1. tetragonal ordered Mg₀.₇₅Zn₀.₂₅O(110) slab in P4/mmm, no. 123, 10.7 Å film: DFT-HSE06 valence band maximum below the vacuum level 5.99 eV
2. trigonal AlGaInAs₃(112̄0) slab in P3m1, no. 156, 4.1 Å film: DFT-PBEsol electron affinity (EA) 3.72 eV